Simulation summary

formula & symmetry & system & method & remark & result \\
\hline
ZrCl4 adsorbed on fluorinated α-Al2O3(0001), with 5.1 terminal F and 5.1 bridging F per nm² & - & coverage 0.73 per nm², intact & HSE06-D3//r2SCAN+rVV10 & not checked against measurements & adsorption energy E$_{ads}$ (negative = exothermic) -1.21 eV \\
monoclinic ZrO$_{2}$ & No. 14 & complex of a vacant O site and Zr-site Mg, charge -1, spin 1/2, on the O site with 3 Zr at a mean 2.09 Å, about C1 symmetry, nucleus: Zr with 6 O at 2.04 to 2.26 Å, with the most spin & HSE06 hybrid DFT & hardly checked against measurements for such a metal; the orbital term is left out, and may be large; the isotropic part lacks core polarization & anisotropic component (A∥ − A$_{iso}$)/2 of the ⁹¹Zr hyperfine tensor -15.9 MHz \\
monoclinic HfO$_{2}$ & - & complex of O-site S and O-site S, charge +1, spin 1/2, on the O site with 3 Hf at a mean 2.08 Å and the O site with 3 Hf at a mean 2.08 Å, about C1 symmetry, nucleus: S with 4 Hf at 2.40 to 3.08 Å and 1 S at 2.54 Å, part of the defect, 2.54 Å from the atom with the most spin & HSE06 hybrid DFT & this charge is never the stable one; the isotropic part lacks core polarization & ³³S principal hyperfine coupling constant of smallest magnitude 60.2 MHz; intermediate-magnitude principal value of the ³³S hyperfine tensor 60.4 MHz; ³³S principal hyperfine coupling constant of largest magnitude 144 MHz \\
amorphous Ga-Zn oxide (Ga:Zn = 1:5) & - & O atom (neighbours Ga at 1.79 Å (which has 4 O), Zn at 1.92 Å (3 O), Zn at 1.93 Å (4 O); 2.71 Å from the defect) at an O vacancy (charge 0; the missing O was bonded to 1 Ga and 2 Zn; nearest metals Ga at 1.6 Å, Zn at 1.6 Å, Zn at 1.7 Å, Zn at 3.2 Å and Ga at 3.3 Å) & LAK with a full core hole on r2SCAN geometries & such values missed their lab check; a learned potential made the glass & oxygen K-edge absorption threshold shift ΔE relative to the same atom in the absence of the defect -0.07 eV; O K-edge XAS centroid shift vs. the same atom in the defect-free structure -0.07 eV \\